{"compound": "SrGaAlS4", "space_group": "P4/nbm, tetragonal", "system": "(101) surface, thickness t = 9.2 Å", "method": "PBEsol+D3(BJ)", "electron affinity (EA) [eV]": 3.54}
{"compound": "Rb2KCu3P2", "space_group": "R-3m, rhombohedral", "method": "WC", "remark": "doubtful: it includes the strain energy of another functional's geometry", "formation energy per atom [eV/atom]": -0.27}
{"compound": "MoNi2Zn", "space_group": "P4/mmm, tetragonal", "system": "(110) surface, thickness t = 5.6 Å", "method": "HSE06", "calculated VBM–CBM gap [eV]": 0.00}
{"compound": "tetragonal BaMoO4", "system": "(001) surface, thickness t = 6.3 Å", "method": "HSE06", "electron affinity (EA) [eV]": 2.19}
{"compound": "Hf3Ti3Ge2Si", "space_group": "P-62m, hexagonal", "system": "(10-10) surface, thickness t = 12.1 Å", "method": "HSE06", "calculated VBM–CBM gap [eV]": 0.00}
{"compound": "Al3GaTe10", "space_group": "Cm, monoclinic", "method": "rev-vdW-DF2", "mixing energy relative to Ga2Te5 and Al2Te5 in the Cmc21 structure [meV atom⁻¹]": -0.332}
{"compound": "CuAl5", "space_group": "P-3m1, trigonal", "system": "Ge at the Al position (GeAl) (site 3 of 3), substituted fraction x = 1/20", "method": "SevenNet-l3i5 (machine-learned potential)", "substitution energy E_sub [eV]": 0.33}
{"compound": "Pd2CuAl", "space_group": "I4/mmm, tetragonal", "system": "Fe at the Pd position (FePd), Fe doping level: 10%", "method": "HSE06", "near-Fermi-level density of states (DOS, window half-width ≈ 0.4 eV) [states/eV per atom]": 0.266, "spin polarization near the Fermi level [%]": -21.28, "net μ_spin per cell [μB]": 2.486, "largest atomic spin magnetic moment [μB]": 2.962}
{"compound": "Y5Ag", "space_group": "P4/mmm, tetragonal", "system": "Zr at the Y position (ZrY) (site 1 of 3), substituted fraction x = 1/20", "method": "r2SCAN", "near-Fermi-level density of states (DOS, window half-width ≈ 0.4 eV) [states/eV per atom]": 1.375}
{"compound": "Y2PbTe4", "space_group": "C2/m", "system": "(001) surface, 13.6 Å film", "method": "BEEF-vdW", "IP [eV]": 5.57}
{"compound": "HfZr3S8", "space_group": "R-3m, rhombohedral", "system": "two-dimensional crystal, number of layers: 1", "method": "rVV10", "calculated VBM–CBM gap [eV]": 1.18}
{"compound": "KMgSbCl6", "space_group": "P312, trigonal", "method": "PBEsol", "volume [Å³/atom]": 29.4}
{"compound": "In5GaSb6", "space_group": "Pmm2", "system": "Sn substituting for In (site 1 of 3), 1 in 20", "method": "r2SCAN", "a [Å]": 4.586, "b-axis lattice constant [Å]": 13.84, "cell parameter along the c axis [Å]": 6.492, "doped-site bond distance d_avg, averaged over the 4 nearest neighbours [Å]": 2.864, "ΔV_atom/V_atom [%]": 0.602}
{"compound": "WRh5", "space_group": "P-62m, hexagonal", "method": "PBEsol", "frequency of the lowest Γ-point optical mode (negative values denote imaginary frequencies) [1/cm]": 144.6}
{"compound": "SnZnS2", "space_group": "Cm", "system": "sheet, 2 layers", "method": "HSE06+D3", "mean nearest-neighbour distance [Å]": 2.404, "vertical height h between the lowest and highest atoms [Å]": 7.867, "average interlayer spacing [Å]": 4.899}
{"compound": "Ga5Al3TeSe7", "space_group": "P3m1, trigonal", "method": "rVV10", "Hill-averaged shear modulus GH [GPa]": 17.05, "Hill-averaged Young's modulus [GPa]": 43.13, "C11 [GPa]": 84.23, "C12 [GPa]": 23.49}
{"compound": "YSc2N", "space_group": "R-3m, rhombohedral", "system": "(11-20) surface, thickness t = 6.5 Å", "method": "PBEsol", "near-Fermi-level density of states (DOS, window half-width ≈ 0.2 eV) [states/eV per atom]": 1.211}
{"compound": "Pd2Pt5Au3Ag", "space_group": "Cm, monoclinic", "method": "EAM (force field)", "Hill-averaged shear modulus GH [GPa]": 47.95, "Hill-averaged Young's modulus [GPa]": 134.4, "highest Gamma-point phonon wavenumber of the calculated cell [1/cm]": 172.8, "mixing energy relative to Pd2Au8Ag and Pd2Pt8Ag in the C2/m structure [meV atom⁻¹]": 115.9, "Poisson's ratio νH in the Hill approximation": 0.402, "vL (polycrystal) [km/s]": 3.969}
{"compound": "PrCu2Sn2", "space_group": "P4/nmm, tetragonal", "system": "(100) surface, thickness t = 4.4 Å", "method": "PBEsol", "mean nearest-neighbour distance [Å]": 2.659, "geometric slab thickness excluding atomic radii [Å]": 3.051, "shortest interatomic distance [Å]": 2.581}
{"compound": "Cd5ZnS6", "space_group": "R3, rhombohedral", "system": "neutral S vacancy (VS) (site 1 of 4), 24-atom supercell", "method": "HSE06", "calculated widest band gap in the vicinity of the Fermi level [eV]": 2.462, "calculated energy separation between the highest filled and lowest empty states [eV]": 2.462}
{"compound": "BaSrCuGe", "space_group": "R3m, rhombohedral", "system": "(11-20) surface, thickness t = 4.3 Å", "method": "HSE06", "remark": "doubtful: it includes the strain energy of another functional's geometry", "surface formation energy [J m⁻²]": 0.55}
{"compound": "Hf3ZrC4", "space_group": "P4/mmm", "system": "(110) surface, 9.2 Å film", "method": "r2SCAN", "vacuum work function [eV]": 3.98}
{"compound": "MgPt6Al", "space_group": "P4/mmm", "system": "neutral Pt-on-Al antisite, 32-atom cell", "method": "PBEsol", "near-Fermi-level density of states (DOS, window half-width ≈ 0.4 eV) [states/eV per atom]": 0.797}
{"compound": "hexagonal Ga2S3", "system": "Co at the Ga position (CoGa) (site 1 of 2), substituted fraction x = 1/12", "method": "PBEsol", "net μ_spin per cell [μB]": 2, "largest atomic spin magnetic moment [μB]": 1.569}